DFT results

K2CdPo2 (Ibam, no. 72)
functional: r²SCAN+rVV10
mean atomic volume: 39.8 Å³ per atom

CaLa5Y4 (P4/mmm)
functional: r2SCAN
mean atomic volume: 37.1 Å³ per atom

Ba2NpRuO6 (barium neptunium ruthenium oxide) (Fm-3m, no. 225)
functional: r²SCAN+U
mean atomic volume: 14.8 Å³ per atom

U3Np2PuN6 (C2/m)
functional: r2SCAN
mean atomic volume: 14.9 Å³ per atom